Compound	Theory	Remark	Result	measured
AgInTe<sub>2</sub>(110) covered by YH<sub>2</sub>(110)	r²SCAN+rVV10 with HSE06 band edges	this method failed a lab check: a barrier's change between two metals on one substrate	electron barrier -0.166 eV; hole barrier 0.963 eV	-
interface of NaNbO<sub>3</sub> with Ca<sub>0.5</sub>Pb<sub>0.5</sub>Hf<sub>0.25</sub>Ge<sub>0.75</sub>O<sub>3</sub> on a (001) LaGaO<sub>3</sub> substrate	a dielectric-dependent hybrid+SOC	-	hole barrier from the first layer into the second -1.26 eV; calculated first layer's gap 3.52 eV; calculated second layer's gap 3.51 eV	-
P6422 TaSi2(0001) on Pnma CaZrO3(010), fit 2	r²SCAN+rVV10	this method failed a lab check: work of separation	work of separation 1.69 J/m²	-
KBr(100)/KAs(001) heterojunction	r²SCAN+rVV10 with HSE06 band edges	-	valence offset (film less substrate) -4.02 eV; conduction offset (film less substrate) 0.151 eV	-
Mo<sub>0.75</sub>W<sub>0.25</sub>Se<sub>2</sub>/PtSe<sub>2</sub> van der Waals heterostructure	r²SCAN+rVV10 with HSE06 band edges	this method failed a lab check: barrier for holes	hole barrier from the lower sheet into the upper -0.292 eV	-
Ag(111) on YAlO3(100) (orthorhombic perovskite structure)	r²SCAN+rVV10 with HSE06 band edges	-	electron barrier 3.37 eV	-
SrFI/MoS<sub>2</sub> van der Waals heterostructure	r²SCAN+rVV10 with HSE06 band edges	this method failed a lab check: barrier for holes	hole barrier from the lower sheet into the upper 0.957 eV	-
Ag on GaSb(110)	r²SCAN with HSE06 band edges	this method failed a lab check: a barrier's change between two contacts on one III–V crystal; this method failed a lab check: a barrier's change between two nitrides or other such compounds on Si or Ge	electron barrier 0.414 eV; hole barrier 0.123 eV	Ag on GaSb: Schottky barrier for electrons 0.45 eV (300 K, n-type, highest reported value)
Fm-3m CaSe(100) on Fm-3m SrS(100)	r²SCAN+rVV10 with HSE06 band edges	-	valence offset (film less substrate) 0.807 eV; conduction offset (film less substrate) 0.237 eV	-
Au(110) deposited on MgAu(110), coincidence cell 3	r²SCAN+rVV10	-	work of separation 2.33 J/m²; shortest distance across 2.61 Å; contact potential 0.898 eV	-
AlInAs<sub>2</sub>(100) [zincblende (110)]/Pb<sub>3</sub>O<sub>4</sub>(100) heterojunction	r²SCAN+rVV10 with HSE06 band edges	-	valence offset (film less substrate) 0.800 eV; conduction offset (film less substrate) 0.456 eV	-
LaNi<sub>2</sub>(110) deposited on Ga<sub>7</sub>Te<sub>10</sub>(01-12)	r²SCAN+rVV10	-	shortest distance across 2.24 Å; interface dipole -1.95 eV	-
Pm-3m HoRh(100) on C2/c Bi2Ti4O11(100)	r²SCAN+rVV10	this method failed a lab check: work of separation	work of separation 2.65 J/m²	-
SrSb<sub>2</sub>O<sub>6</sub>(10-11) covered by SrSn(010)	r²SCAN+rVV10 with HSE06 band edges	this method failed a lab check: a barrier's change between two metals on one substrate	electron barrier 0.803 eV; hole barrier 4.05 eV	-
ThTe(111) deposited on NiCl<sub>2</sub>(0001)	r²SCAN+rVV10	-	shortest distance across 2.80 Å; interface dipole -1.84 eV	-
Fm-3m Pt(111) on R-3 NiTiO3(0001)	r²SCAN+rVV10	-	shortest distance across 2.56 Å; interface dipole 1.14 eV	-
F-43m CdSe(110) on P3221 SiO2(10-10), fit 3	r²SCAN+rVV10	-	shortest distance across 2.10 Å; interface dipole -2.37 eV	-
P4/nmm CaHBr(001) on P21/c SrNb2O6(010)	r²SCAN+rVV10	-	work of separation 0.339 J/m²; shortest distance across 2.87 Å; interface dipole 0.0573 eV	-
PtTeS on Mo0.75W0.25Se2	r²SCAN+rVV10 with HSE06 band edges	-	electron barrier from the lower sheet into the upper -1.36 eV	-
HgCdTe<sub>2</sub>(100) [zincblende (110)]/Ca<sub>4</sub>Bi<sub>2</sub>O(001) heterojunction, coincidence cell 2	r²SCAN+rVV10 with HSE06 band edges	-	valence offset (film less substrate) -0.878 eV; conduction offset (film less substrate) -1.37 eV	-
Pm-3m TiRe(100) on C2/c LuNbO4(110)	r²SCAN+rVV10 with HSE06 band edges	this method failed a lab check: a barrier's change between two metals on one substrate	electron barrier 1.29 eV; hole barrier 3.92 eV	-
CrB(010) deposited on MgTiO<sub>3</sub>(10-14)	r²SCAN+rVV10	this method failed a lab check: work of separation	work of separation 1.89 J/m²	-
interface of Si<sub>0.03125</sub>Ge<sub>0.96875</sub> with In<sub>0.25</sub>Al<sub>0.75</sub>P on a (110) Ge substrate	HSE06+SOC	-	hole barrier from the first layer into the second 1.48 eV; calculated first layer's gap 0.724 eV; calculated second layer's gap 2.15 eV	-
L21 Fe<sub>2</sub>TiGa	DFT (r2SCAN)	-	energy of formation -0.19 eV per atom	-